Crystal  Space group  Functional  Theoretical smallest direct gap [eV]
Pb2ZnSe2Te  P-3m1  HSE06  0.925
Ag2CdSiSe4  I-42m  HISS  1.842